crystal & space group & system & functional & remark & result \\
\hline
ReAl$_6$ & Cmcm & Re self-interstitial (Re$_{\mathrm{i}}$), Re-Al dumbbell on the Al site, approximately along ⟨-112⟩ & PBEsol + dilute-defect thermodynamics with r²SCAN vibrations & not checked against measurements & base-10 logarithm of the equilibrium number of defects per lattice site at 400 °C in the stoichiometric compound -17.8; log10 c$_{eq}$ (per lattice site) at 400 °C, Al-rich by 0.2 at.% -24.6; log10 c$_{eq}$ (per lattice site) at 400 °C, Re-rich by 0.2 at.% -10.1 \\
a-InGaZnO$_4$ cooled at a rate of 270 × 10¹² K/s & - & Zn atom (bonded to 3 O; to 4 O without the defect; 2.49 Å from the defect) at an O vacancy (charge 0; the missing O was bonded to 1 In, 1 Ga and 2 Zn; nearest metals Ga at 1.7 Å, In at 1.8 Å, Zn at 2.5 Å, Zn at 2.6 Å and Ga at 3.4 Å) & r2SCAN meta-GGA & such values missed their lab check; a learned potential made the glass & ⁶⁷Zn quadrupolar coupling constant C_Q 47.7 MHz; electric field gradient asymmetry parameter 0.67 \\
amorphous SiO$_2$ with 4.1 OH/nm² & - & tricarbonyl(trimethylenemethane)ruthenium adsorbed on a full inhibitor layer of HCOOH (bound by HCOOH + OH* → CHO2* + H2O; 4.1 per nm²), less one molecule per cell,, 1.45 nm² slab cell, gas phase at 10 Pa & transition-state theory on r²SCAN+rVV10 & not checked against measurements; one patch of a glass that a learned potential made; the slab has a lower form; with estimated vibrations & log₁₀ of the equilibrium fractional surface coverage of the undissociated molecule at 250 °C, reactions excluded -8.7 \\
gaseous HfCl3(O2CH)⁺ & - & doublet, cation of: trichloro(formato)hafnium & ωB97X-D3(BJ) & - & charge on the Hf atom from Hirshfeld population analysis (HPA) 0.86 e; least positive Hirshfeld partial charge among the chlorine atoms -0.05 e; maximum Hirshfeld atomic charge q$_{max}$(Cl) 0.09 e; Hirshfeld charge on the formato ligand 0.00 e; Hirshfeld spin on Hf 0.00; minimum stockholder (Hirshfeld) spin population at an individual Cl atom 0.00 \\
wurtzite GaN & P6$_3$mc & complex formed by Li incorporated on the Ga sublattice and F in an interstitial position (Li$_{\mathrm{Ga}}$–F$_{\mathrm{i}}$), lowest-energy structure taken separately for each charge & HSE06 hybrid DFT & the pair may not be bound; not checked against measurements & (-2/-3) charge transition level above the VBM at -1.5% hydrostatic volume change 2.413 eV; (-2/-3) charge transition level above the VBM at +1.5% hydrostatic volume change 2.352 eV; defect level E(-2/-3) − E$_v$, (001) biaxial strain of -2% 2.459 eV; defect level E(-2/-3) − E$_v$, (001) biaxial strain of +2% 2.160 eV; (-2/-3) charge transition level above the VBM at -1% strain under uniaxial stress along [100], most favorable defect orientation 2.363 eV; (-2/-3) charge transition level above the VBM at +1% strain under uniaxial stress along [100], most favorable defect orientation 2.338 eV \\
S at the coincidence interface of Ru(0001) with Al-terminated α-Al2O3(0001) & - & A = 0.76 nm² per solute, coincidence lattice of 3:1 surface meshes, azimuthal rotation 30°, Al$_2$O$_3$ strained by -1.6% and -1.6% & r2SCAN meta-GGA & this method missed its lab check; an idealized interface, with no sites tried inside the Al2O3; the cell's two interfaces act on each other across the thin layer; a lower structure may exist & effect of solute on work of separation, per solute atom, Rice-Wang (positive = cohesion-enhancing, negative = embrittling), Ru-side fracture surface carrying the solute -3.05 eV; W$_{sep}$(segregated) − W$_{sep}$(clean), solute on the Ru free surface -0.64 J m-2 \\
interstitial hydrogen near the interfaces of SiO$_2$ on the polar basal faces of 4H-SiC & - & 1.2 Å into the amorphous SiO2 from interface 1, the Si face, (0001), of 4H-SiC against SiO2, bonded to 1 C at charge +2, bonded to 1 Si at charge -1 & HSE06 hybrid DFT & one site in one model; this method missed its lab check & vertical transition level for charge +1 to 0 above the VBM of 4H-SiC 2.45 eV; reorganisation energy released in charge state 0 after vertical charge transition from +1 0.80 eV; vertical transition level for charge 0 to +1 above the VBM of 4H-SiC 0.74 eV; reorganisation energy released in charge state +1 after vertical charge transition from 0 0.92 eV; configuration coordinate displacement ΔQ for the +1/0 transition 1.9 amu^½ Å \\
breaking of the Si-Sn bond in a cluster model of SiGeSn, SiF$_3$-SnH$_3$, on reaction with HF in the aqueous phase & - & 3 additional explicit water molecules, 1 M etchant, associative mechanism & ωB97M-V/SMD//B3LYP-D4 & this method missed its lab check; no saddle was found, so a constrained structure stands in for it & TS3 free energy relative to the reactants at infinite separation (Si-O bond-forming step with H transfer, T = 25 °C) 50.3 kJ/mol \\